First-principles data

According to PBE, Ge4Ni2PtRu [Pm] (biaxial ε_∥ = +1.2%, (001) plane) has a density of states within about 0.2 eV of the Fermi energy of 0.307 states/eV per atom. According to LDA (VWN), CaF2-type Al2Pt has a density of states within about 0.2 eV of the Fermi energy of 0.394 states/eV per atom and a mean carrier speed at the Fermi energy of 9.928 10⁵ m/s. According to PBE, Co2Mn2N [Cmmm] ([010]–[100] shear strain: +3%) (remark: doubtful: the cell may not be fully relaxed) has a density of states within about 0.2 eV of the Fermi energy of 0.696 states/eV per atom and a spin polarization near the Fermi level of 33.34 %. According to PBEsol, FH2In [P4/mmm] has a density of states within about 0.2 eV of the Fermi energy of 0.069 states/eV per atom. At the PBEsol level, C15 ScAl2 [Fd-3m] shows a density of states within about 0.2 eV of the Fermi energy of 0.606 states/eV per atom, a polarization-averaged intraband plasma energy of 3.977 eV and a direction-averaged resistivity scaling figure of merit (ρ_0λ) of 13.88 10⁻¹⁶ Ω m². At the PBE level, BeZn2 [Amm2] (biaxial ε_∥ = -0.5%, (100) plane) shows a density of states within about 0.2 eV of the Fermi energy of 0.193 states/eV per atom, a strain-induced change in total energy of 0.422 meV atom⁻¹ and a mean in-plane stress σ_∥ (positive = tensile) of -0.854 GPa. According to PBEsol, O4TiW [Imm2] (+3.6% biaxial strain in (001), no Poisson relaxation) has a density of states within about 0.2 eV of the Fermi energy of 0.360 states/eV per atom and a mean in-plane stress σ_∥ (positive = tensile) of 10.93 GPa. According to PBEsol, a two-dimensional crystal of S4SnTi has a density of states within about 0.2 eV of the Fermi energy of 0.142 states/eV per atom. According to rev-vdW-DF2, Co3Fe5Pt2 [P4/mmm] has a density of states within about 0.2 eV of the Fermi energy of 0.815 states/eV per atom, a spin polarization near the Fermi level of -60.05 % and a largest local spin magnetic moment μ_spin of 2.999 μB. At the LDA level, NbO5W [I4mm] shows a density of states within about 0.2 eV of the Fermi energy of 0.274 states/eV per atom. According to PBEsol, Al2Ni3Ti3 [Pm] (+2% biaxial strain in (001), no Poisson relaxation) has a density of states within about 0.2 eV of the Fermi energy of 0.926 states/eV per atom, a strain-induced change in total energy of 10.54 meV atom⁻¹ and a mean in-plane stress σ_∥ (positive = tensile) of 5.999 GPa. At the PW91 level, alpha-AuTi3 [Pm-3m] shows a density of states within about 0.2 eV of the Fermi energy of 1.673 states/eV per atom, a polycrystalline shear modulus in the Voigt-Reuss-Hill approximation of 25.42 GPa, a VRH-averaged elastic modulus E of 71.69 GPa, an elastic stiffness coefficient c11 of 161.3 GPa, an elastic stiffness coefficient c12 of 118.7 GPa and an elastic stiffness coefficient c44 of 28.57 GPa.